Simulation summary

| Formula | Case | Method | Remark | Result |
|---|---|---|---|---|
| amorphous Ga-Zn-O with Ga:Zn = 1:1 | Zn atom (bonded to 4 O; 3.05 Å from the defect) at interstitial H (charge -1; as H on metal; nearest metals Zn at 1.7 Å, Zn at 1.9 Å, Zn at 2.3 Å, Zn at 2.8 Å and Zn at 3.0 Å) | r2SCAN | such values missed their lab check; a learned potential made the glass; usually not the lowest form at this charge; includes a lasting rearrangement of the glass | ⁶⁷Zn C_Q -32.0 MHz; ηQ 0.81 |
| amorphous InGaZnO4 with a low mass density of 4.75 g cm⁻³ | Zn atom (bonded to 4 O at 1.91 to 2.12 Å), defect-free, quenched sample 6 | r2SCAN | such values missed their lab check; a learned potential made the glass; the sign means little, as η is near 1 | ⁶⁷Zn C_Q -25.4 MHz; ηQ 0.96 |
| amorphous In-Zn-O with In:Zn = 1:3 | Zn atom (bonded to 4 O at 1.90 to 2.04 Å) (the lower in coupling of 2 such), defect-free, quenched sample 2 | r2SCAN with semicore states | such values missed their lab check; a learned potential made the glass | ⁶⁷Zn C_Q 17.9 MHz |
| amorphous 1:1:4 indium-gallium-zinc oxide | Zn atom (bonded to 4 O; 3.12 Å from the defect) at an O vacancy (charge +2; the missing O was bonded to 1 In and 3 Zn; nearest metals In at 2.0 Å, Zn at 2.4 Å, Zn at 2.4 Å, Zn at 2.5 Å and Zn at 3.1 Å) | r2SCAN | such values missed their lab check; a learned potential made the glass | ⁶⁷Zn C_Q 18.1 MHz; ηQ 0.68 |
| amorphous 1:3:6 indium-gallium-zinc oxide | Zn atom (bonded to 4 O at 1.86 to 2.04 Å), defect-free, quenched sample 3 | HSE06 on r2SCAN geometries | such values missed their lab check; a learned potential made the glass; the sign means little, as η is near 1 | ⁶⁷Zn C_Q 19.8 MHz |
| amorphous 1:1:2 indium-gallium-zinc oxide | Zn atom (bonded to 4 O; 3.94 Å from the defect) at interstitial H (charge -1; as H on metal; nearest metals In at 1.8 Å, In at 1.9 Å, Zn at 2.2 Å, Zn at 2.9 Å and Zn at 3.2 Å) | r2SCAN | such values missed their lab check; a learned potential made the glass; usually not the lowest form at this charge; includes a lasting rearrangement of the glass | ⁶⁷Zn C_Q 17.5 MHz; ηQ 0.30 |
| amorphous In-Ga-Zn oxide (In:Ga:Zn = 5:1:6) | Zn atom (bonded to 4 O; 2.60 Å from the defect) at interstitial H (charge -1; as a hydroxyl; nearest metals Zn at 2.4 Å, Ga at 2.5 Å, Zn at 2.6 Å, In at 2.8 Å and In at 3.0 Å) | r2SCAN | such values missed their lab check; a learned potential made the glass; it may ionize in a larger cell; metals trap two of the electrons, and in HSE06 such forms are almost never as stable as charge +1 | ⁶⁷Zn C_Q -15.0 MHz; ηQ 0.58 |
| amorphous Ga-Zn-O with Ga:Zn = 1:5 | Zn atom (bonded to 4 O; 2.25 Å from the defect) at interstitial H (charge -1; as a hydroxyl; nearest metals Zn at 2.2 Å, Ga at 2.3 Å, Zn at 2.5 Å, Zn at 2.6 Å and Zn at 2.7 Å) | LAK on r2SCAN geometries | such values missed their lab check; a learned potential made the glass; metals trap two of the electrons, and in HSE06 such forms are almost never as stable as charge +1; includes a lasting rearrangement of the glass | ⁶⁷Zn C_Q -13.4 MHz |
| amorphous In-Ga-Zn oxide (In:Ga:Zn = 3:1:2) | Zn atom (bonded to 4 O at 1.92 to 2.03 Å), defect-free, quenched sample 2 | r2SCAN | such values missed their lab check; a learned potential made the glass | ⁶⁷Zn C_Q -15.8 MHz; ηQ 0.71 |
| amorphous 2:1:1 indium-gallium-zinc oxide | Zn atom (bonded to 4 O; to 5 O without the defect; 2.01 Å from the defect) at an O vacancy holding two H (charge +2; as one H on metal and a hydroxyl; the missing O was bonded to 1 In, 1 Ga and 2 Zn; nearest metals In at 1.8 Å, Zn at 2.0 Å, Zn at 2.2 Å, Ga at 2.4 Å and Zn at 3.6 Å) | r2SCAN | such values missed their lab check; a learned potential made the glass | ⁶⁷Zn C_Q -16.6 MHz; ηQ 0.89 |
| amorphous 1:3:2 indium-gallium-zinc oxide | Zn atom (bonded to 4 O at 1.89 to 2.01 Å), defect-free, quenched sample 1 | LAK on r2SCAN geometries | such values missed their lab check; a learned potential made the glass; the sign means little, as η is near 1 | ⁶⁷Zn C_Q 17.0 MHz |
| amorphous In-Zn-O with In:Zn = 2:1 | Zn atom (bonded to 4 O; 3.74 Å from the defect) at an O vacancy (charge +2; the missing O was bonded to 3 In; nearest metals In at 2.1 Å, In at 2.6 Å, In at 3.4 Å, In at 3.5 Å and In at 3.5 Å) | r2SCAN | such values missed their lab check; a learned potential made the glass | ⁶⁷Zn C_Q -18.8 MHz; ηQ 0.89 |
| amorphous In-Zn oxide (In:Zn = 1:1) | Zn atom (bonded to 4 O; 3.53 Å from the defect) at an O vacancy holding two H (charge +2; as one H on metal and a hydroxyl; the missing O was bonded to 2 In and 1 Zn; nearest metals Zn at 1.9 Å, In at 2.0 Å, In at 2.3 Å, In at 3.2 Å and In at 3.4 Å) | r2SCAN | such values missed their lab check; a learned potential made the glass | ⁶⁷Zn C_Q -30.3 MHz; ηQ 0.31 |
| amorphous In-Zn oxide (In:Zn = 1:2) | Zn atom (bonded to 4 O; 2.51 Å from the defect) at interstitial H (charge +1; as a hydroxyl; nearest metals Zn at 2.5 Å, Zn at 2.6 Å, In at 2.6 Å, In at 2.6 Å and Zn at 2.8 Å) | LAK on r2SCAN geometries | such values missed their lab check; a learned potential made the glass | ⁶⁷Zn C_Q 29.0 MHz |